Calculated properties

At the HSE06 level, ZrTi5W2Zn4 (space group I4/mmm) shows a formation enthalpy of -0.15 eV per atom.
At the PBEsol level, cubic Ba-Sr-Mg-In compound BaSrMgIn (space group F-43m) shows a formation enthalpy of -0.27 eV per atom.
At the PBEsol level, cubic ordered Ta0.5Nb0.5 (space group Fd-3m) shows a formation enthalpy of 0.00 eV per atom.
According to r2SCAN+rVV10, ZrRuCoP2 (space group I-4m2) has a formation enthalpy of -0.90 eV per atom.
At the PET-OMAD-S (machine-learned potential) level, CuAgIn4Sn4 (space group Amm2) shows a formation enthalpy of 0.04 eV per atom.
According to LDA, monoclinic Ba4AsSe2Cl (space group P2/m) (remark: doubtful: it includes the strain energy of another functional's geometry) has a formation enthalpy of -1.89 eV per atom.
According to PBEsol, monoclinic Ir-Pd-Al compound IrPdAl4 (space group C2/m) has a formation enthalpy of -0.65 eV per atom.
At the SevenNet-l3i5 (machine-learned potential) level, tetragonal Zn2Y6Ga3Si (zinc yttrium gallium silicide) (space group I4mm) shows a formation enthalpy of -0.55 eV per atom.
At the LDA level, tetragonal K2O (potassium oxide) (space group P4_2/mnm) shows a formation enthalpy of -1.31 eV per atom. Experiment gives K2O (cubic, Fm-3m) a formation enthalpy of -363 kJ/mol.
At the HSE06 level, rhombohedral BaIrGe2 (barium iridium germanide) (space group R-3m) shows a formation enthalpy of -0.58 eV per atom.
According to PET-MAD-S 1.6 (machine-learned potential), hexagonal InCdSb (indium cadmium antimonide) (space group P6_3mc) has a formation enthalpy of 0.04 eV per atom.
According to LDA, trigonal BeHg2STe2 (space group P3m1) has a formation enthalpy of -0.14 eV per atom.